Simulation summary

1. Fr3Cs2HBr4 (space group C2/m): HSE06 hybrid DFT (remark: doubtful: it includes the strain energy of another functional's geometry) energy of mixing ΔE<sub>mix</sub> (reference states: Fr<sub>5</sub>HBr<sub>4</sub> and Cs<sub>5</sub>HBr<sub>4</sub>, both in space group I4/m) 0.716 meV per atom